First-principles data

r2SCAN+rVV10 gives NbRuBi (I4/mmm) (remark: the magnetic order is undecided) a net spin moment of 0.00 Bohr magnetons per atom.
PBE predicts that LaScRu₄ (P3̄m1) has a computed bandgap energy of 0.00 eV.
HSE06 predicts that Lu₆Ge₄O₁₇ (P2/c) has a computed smallest valence-to-conduction band separation at the same k-point of 5.37 eV.
r2SCAN+U, scaled to measurement predicts that ilmenite-type NaNbO₃ (R3̄) has a Mn⁴⁺ ²E line position calculated with r²SCAN+U of 1.84 eV.
r2SCAN gives a (103)-oriented MgAu₂ surface (I4/mmm) an E_vac − EF of 4.39 eV.
PBE gives the (111) surface of Y2PdCu (Fm-3m) a surface energy of 1.12 J m⁻².
RPBE predicts that a (101̄1)-oriented Tb₂Ni₃Ir surface (R3̄m) has a DFT-RPBE N₂ dissociation barrier starting from the gas-phase molecule of 0.53 eV, a dissociation barrier of adsorbed N₂ (RPBE) of 1.70 eV, a transition-state energy ETS for dissociative adsorption of N₂ with the RPBE functional of 0.53 eV and a RPBE E_ads(N₂, molecular) of -1.17 eV.
r2SCAN+rVV10 predicts that KZrTe₂ (R3̄m) has a largest atom-resolved magnetic moment of 0.28 μB, a volume magnetization μ0M of 0.04 T, a Fermi-level spin polarization magnitude of 29 % and an energy advantage of parallel spin alignment over the best alternative arrangement of 1 meV per magnetic atom.
r2SCAN+rVV10 gives ScTe₅ (Cmcm) a computed bandgap energy of 0.00 eV.
PBE predicts that La₅Tl₃ (I4/mcm) has a net spin moment of 0.00 Bohr magnetons per atom.
r2SCAN gives a (111)-oriented Li₂AuSn surface (F4̄3m) a surface energy of 0.61 J m⁻².
r2SCAN+rVV10 gives a (100)-oriented BeInF₃ surface (Pbca) a surface energy of 0.15 J m⁻².
HSE06 gives LaYSe₂S (P2₁/m) a computed smallest valence-to-conduction band separation at the same k-point of 2.46 eV.
Our DFT code (r2SCAN) gives silicon containing 10^19.5 gallium atoms per cm³ and grown at 1100 °C a log₁₀(p/cm⁻³) of 19.50 and a thermodynamic supersaturation of -0.399 eV.
r2SCAN gives LaRuGe (P4/nmm) a formation enthalpy of -0.74 eV/atom.
VASP (PBEsol, Makov-Payne) gives O3c vacancy with one Y neighbor in HfO₂ under Δμ(O) = −3.9 eV (remark: Fermi level 2 eV below the conduction edge) an energy of formation of 1.38 eV.